{"formula": "ZrTiSi4", "sg": "Pmmn", "case": "(010) surface, 7.2 Å film", "xc": "r2SCAN meta-GGA", "remark": "doubtful", "density of states within about 0.2 eV of the Fermi level [states/eV per atom]": 0.324}